According to r²SCAN+rVV10//rev-vdW-DF2, Ru(CO)4* → Ru(CO)3* + CO* on NH-precovered Ru(0001) (7.9 NH/nm²) (in-plane cell area 1.02 nm²) (remark: the same calculation in rev-vdW-DF2 missed its lab check on clean surfaces' barriers; the layer rearranges into a higher form than its reference, and a lower one may exist; the clean surface's value is doubtful) has an E_TS(covered) − E_TS(clean), both relative to the gas phase of 0.54 eV.
At the rev-vdW-DF2 level, Rh(CH2CHCH2)3(a) → Rh(CH2CHCH2)2(CH2CHCH)(a) + H(a) on the Rh(111) surface with a preadsorbed hydrogen density of 12.7 atoms/nm² (in-plane cell area 1.57 nm²) (remark: this method missed its lab check on clean surfaces' barriers; the clean surface was searched harder than the layer; it binds differently on the clean surface) shows an E_TS(covered) − E_TS(clean), both relative to the gas phase of 0.16 eV.